* Cr6O11 (space group P-1), transition: Curie: HSE06 fit to orders TC^MFA (HSE06 total-energy mapping) 354 K, θCW (HSE06, fit to magnetic configurations) 309 K, width of the magnon spectrum from mapping HSE06 energies of magnetic orders onto a spin model 157 meV, HSE06 spin wave stiffness coefficient from exchange constants fitted to spin configurations 45 meV Å²
* rhombohedral Ca1 Mn2 O6 Sn1 (space group No. 146), transition: Curie: HSE06 fit to orders TC^MFA (HSE06 total-energy mapping) 235 K, θCW (HSE06, fit to magnetic configurations) 208 K, width of the magnon spectrum from mapping HSE06 energies of magnetic orders onto a spin model 65 meV, HSE06 spin wave stiffness coefficient from exchange constants fitted to spin configurations 63 meV Å²